DFT results

Task: estimate the HSE06@PBE result for a (10$\bar{1}$0) slab of 2H-SiC (H-terminated 5.3 Å slab).
Answer: conduction band minimum below the vacuum level 1.2 eV

Task: estimate the DFT-LDA result for a sheet of GeSSe [P3m1] (1 layer) (remark: doubtful).
Answer: conduction band minimum below the vacuum level 6.2 eV

Q: What does DFT (PBEsol) give for a (11$\bar{2}$0) slab of ordered InP$_{0.4}$As$_{0.6}$ [R3m] (slab thickness = 4.2 Å)?
A: The conduction band minimum below the vacuum level is 3.6 eV.

As measured, HfO2 (phase not stated) has an electron affinity of 2.7 eV.
Q: What does DFT (PBE) give for a (010) slab of baddeleyite-type HfO$_{2}$ (slab thickness = 7.7 Å) (remark: doubtful: the cell's symmetry or starting geometry may have kept it from a lower structure)?
A: The conduction band minimum below the vacuum level is 1.8 eV.

Q: What does HSE06@PBE give for a (110) slab of antifluorite Na$_{2}$Se (slab thickness = 14.5 Å)?
A: The conduction band minimum below the vacuum level is 2.5 eV.

Task: estimate the r2SCAN meta-GGA result for a (010) slab of CdAs (roughly 8 angstroms thick).
Answer: conduction band minimum below the vacuum level 3.8 eV

Q: What does DFT (PBEsol) give for an atomically thin sheet of ordered HfTe$_{0.5}$Se$_{0.5}$S?
A: The conduction band minimum below the vacuum level is 5.0 eV.

Q: What does r2SCAN meta-GGA give for a (100) slab of CaHfO$_{2}$Te [I4mm] (slab thickness = 3.8 Å)?
A: The conduction band minimum below the vacuum level is 2.5 eV.